First-principles data

HSE run on tetragonal Ni2 Si1 (space group P4/nmm), (100) facet, 15.3 Å film finished: work function = 4.76 eV [experiment: Ni2 Si1 (Pnma): work function = 4.79 eV (polycrystal)]
GGA-PBEsol run on tetragonal Ag2 Si2 Y1 (space group I4/mmm) finished: D(E) averaged from about 0.4 eV below to about 0.4 eV above EF = 0.236 states/eV per atom
r²SCAN run on tetragonal Rh4 Ti1 Zr3 (space group P4/mmm), tantalum substitutional on zirconium (12-fold site), 1 in 12 finished: a = 3.071 Å, c lattice constant = 14.20 Å, mean dopant-site bond length (CN = 12) = 2.842 Å, relative variation of the volume per atom = -0.871 %
r2SCAN+D3(BJ) run on 1T-HfS2 (space group P-3m1) finished: hole effective mass (harmonic mean over directions) = 0.780 mₑ
r2SCAN+D3(BJ) run on monoclinic Mo1 S6 Te4 W4 (space group Cm), nanosheet, 2 layers finished: average nearest-neighbour interatomic distance = 2.483 Å, geometric thickness (center to center of the outermost atoms) = 10.80 Å, average interlayer spacing = 6.795 Å
r²SCAN run on cubic O12 Sr3 Ta4 (space group Im-3), neutral missing oxygen atom, 38-atom cell, from the pure elements finished: E_form = 6.99 eV
GGA-PBEsol run on Ti3Co2Cu (space group P-3m1), (10-10) surface, 3.6 Å film finished: D(E) averaged from about 0.2 eV below to about 0.2 eV above EF = 1.185 states/eV per atom, maximum local spin moment = 0.000 Bohr magnetons
r²SCAN run on tetragonal Ir1 O4 Ru1 (space group I41md) finished: a = 6.338 Å, c lattice constant = 6.273 Å